weberite-type La₃TaO₇, Y-on-Ta substitution by r2SCAN, against HSE06's band edges -> acceptor charge transition level referenced to the VBM 1.15 eV, energy separation between the deepest defect level and the nearest band edge 1.15 eV
Zr6RuSb2 in P-62m by r2SCAN -> shear modulus 61 GPa, tensile modulus 156 GPa
cubic La2O3 in Ia-3 by HSE06 -> calculated band gap E_g 4.93 eV [experimental value: La2O3 (C-form, Ia-3): optical gap = 5.6 eV (film, onset of strong absorption, UV absorption edge)]
tetragonal YNbGe in P4/nmm, tetragonal by r2SCAN+rVV10 -> net spin moment 0.23 μ_B/atom
orthorhombic In₃GeO₆ in Cmc2₁, orthorhombic by r2SCAN -> shear modulus 46 GPa, tensile modulus 124 GPa
tetragonal Pd₇Au₅ in P4/mmm, tetragonal, nonmagnetic calculation by r2SCAN -> heat of formation -0.08 eV per atom
orthorhombic Ta₆W₅Ir in Immm, orthorhombic by r2SCAN -> crystal density 18.26 g cm⁻³, ΔE vs. competing phases 18 meV per atom, cohesive energy 8.13 eV per atom, DOS at the Fermi level 0.43 per eV per atom
La2Sc3Ga4 in P21/c, (100) surface by r2SCAN+rVV10 -> surface energy per unit area 1.33 J m-2
hexagonal DyPt₂In in P6₃/mmc, hexagonal by PBEsol (remark: 4f levels left out) -> calculated band gap E_g 0.00 eV
tetragonal MgAl₂Te₄ in I4̄, tetragonal by r2SCAN+rVV10 -> crystal density 4.33 g cm⁻³, ΔE vs. competing phases -19 meV per atom, cohesive energy 3.45 eV per atom
orthorhombic LaAsTe in Pnma, orthorhombic by the study of doping limits (r2SCAN+rVV10, against HSE06's band edges) -> n-type doping limit below the conduction band minimum -0.70 eV, p-type pinning energy relative to the VBM -0.46 eV
cubic Mo₃Re₂C in P4₁32, cubic, (211) surface plane by r2SCAN -> surface energy per unit area 2.96 J m-2